triclinic C₁₆H₁₁ClO (space group P1, triclinic) by r²SCAN+rVV10+SOC (remark: doubtful) => effective mass of electrons 5.42 m0
monoclinic GaNbO₄ (space group C2/m, monoclinic) by DFT-PBEsol => effective mass of electrons 1.72 m0
cubic ThRhAs (space group F4̄3m, cubic), keeping the ThRhSb lattice by DFT (r2SCAN) (remark: doubtful: the gap is so narrow that the bands may be inverted) => effective mass of electrons 0.06 m0
BaSiSb2O8 (space group C2/m), on the lattice of BaSiP2O8 by DFT (r2SCAN) => effective mass of electrons 0.43 m0